DFT results

| compound | symmetry | system | observed | method | result |
|---|---|---|---|---|---|
| CuAgTi | I4mm | - | - | DFT-HSE06 | atomic volume 15.3 Å³ per atom |
| CdSiAs₂ | P4̄m2 | - | - | PET-OMAD-S (machine-learned potential) | lowest zone-center optical phonon frequency (negative if imaginary) 59.97 cm^-1; κl,avg (300 K) 8.814 W/(m K); phonon thermal conductivity κph in the plane normal to c at 300 K 9.709 W/(m K); lattice contribution to the c-axis thermal conductivity at 300 K 7.023 W/(m K); average κL at 300 K (isotopically pure) 9.013 W/(m K) |
| Cu₂ZrGe | Fm3̄m | - | - | rMS-RPBEl | DOS within ~0.2 eV of EF 0.372 states/eV per atom; ⟨vF⟩ 5.495 10⁵ m/s |
| SrP2O6 | P-31m | - | SrP2O6 (amorphous): refractive index 1.5614 (at 546 nm, metaphosphate glass) | DFT-PBEsol | lowest zone-center optical phonon frequency (negative if imaginary) 132.7 cm^-1; mean electronic dielectric constant ε∞ 3.188; mean long-wavelength refractive index 1.785; optical birefringence (extraordinary minus ordinary) -0.061 |
| AlYLu₂O₆ | R3̄ | - | - | HSE06+BSE | RI at 589 nm (incl. excitons) 2.067 |
| RuSc₂Mg | P4/mmm | in the MgSc₂Zr lattice | - | DFT-HSE06 | computed band-gap energy 0.00 eV |
| Pd₂CoRhAs₂ | P4̄m2 | - | - | DFT-PBEsol | C33 333.5 GPa; C44 23.30 GPa; νH 0.392; polycrystalline P-wave velocity 4.887 km/s; aggregate shear-wave velocity VS 2.062 km/s; θD^el 285.9 K |
| Cu₅Rh | Cmmm | +5.4% shear, axes [100] and [001] | - | DFT-r2SCAN | lowest zone-center optical phonon frequency (negative if imaginary) 141.9 cm^-1 |
| Zr2InC | R3m | - | - | DFT-r2SCAN | lowest zone-center optical phonon frequency (negative if imaginary) 81.22 cm^-1 |
| Mg₄Cd₂S₅Se | R3m | - | - | DFT-PBEsol | θD^el 267.7 K |
| NiSi₂P₃ | Imm2 | - | - | MACE-MPA-0 (machine-learned potential) | atomic volume 17.2 Å³ per atom |
| chalcopyrite CuBSe₂ | - | - | - | r2SCAN+D3(BJ) | lowest zone-center optical phonon frequency (negative if imaginary) 77.83 cm^-1; mean electronic dielectric constant ε∞ 8.828; mean long-wavelength refractive index 2.971 |